Calculated properties

Mo₂Ta (Fd3̄m, #227) by EAM (force field) → cell volume per atom 17.3 Å3/atom
GaInTaZr (P4mm, #99) by DFT-HSE06 → elastic Debye temperature θD 300.3 K
AlCo₂FeGaHfIr₂ (Pm, #6), 2 + 2 superlattice by DFT-HSE06 → magnetic moment 0.75 μB/atom
CoMnPbZr (F4̄3m, #216) by TM (remark: not the ground state; doubtful: the cells may be in different spin or electronic states, so their differences needn't come from the stated change) → magnetic moment 1.06 μB/atom
Cu6InSn (P4/mmm), 1 + 1 superlattice by DFT (LDA) → density of states within about 0.4 eV of the Fermi energy 0.283 states/eV per atom
AuBi₂CuSr₄ (P4/nmm, #129), 2 + 2 superlattice by DFT-PBEsol → formation energy -0.65 eV/atom
HfCrCu6 (P4/mmm), 1 + 1 superlattice by rMS-RPBEl → magnetic moment 0.60 μB/atom
GeIr₂NbSiTi (P3m1, #156), 1 + 1 superlattice by DFT-r2SCAN (remark: doubtful: the cells may differ in a second way, such as a distortion that only some of them made, so their differences needn't come from the stated change) → density of states within about 0.4 eV of the Fermi energy 0.430 states/eV per atom
TiNbAl2 (P4/mmm), 1 + 1 superlattice by DFT-HSE06 → formation energy -0.43 eV/atom
TaNbCo4 (F-43m), 1 + 1 superlattice by SevenNet-0 (machine-learned potential) → polycrystalline shear modulus in the Voigt-Reuss-Hill approximation 54.95 GPa, Hill-averaged Young's modulus 151.5 GPa, max. Γ phonon freq. (computed cell) 303.7 cm-1, ν (Hill average) 0.378, longitudinal sound velocity vl (polycrystalline) 5.042 km s⁻¹, transverse wave speed cT in a polycrystalline solid 2.230 km s⁻¹
At₂Pb, freestanding sheet by DFT-PBEsol → electron affinity χ 3.92 eV
CHf₄N₂ (I4̄m2, #119) by DFT-r2SCAN → cell volume per atom 13.5 Å3/atom
AuNi₂Pd₃ (Cmmm, #65) by GAM → density of states within about 0.4 eV of the Fermi energy 1.380 states/eV per atom, degree of spin polarisation around EF -67.60 %, maximum local spin moment 0.829 μ_B
CoAgCu4 (Amm2), 1 + 1 superlattice by MACE-MPA-0 (machine-learned potential) → bulk elastic modulus 125 GPa
Fe2Co2Al3Si (P4mm), 2 + 2 superlattice by DFT-PBEsol → cell volume per atom 11.1 Å3/atom
Ta2Pd (I4/mcm) by DFT (LDA) → cell volume per atom 16.6 Å3/atom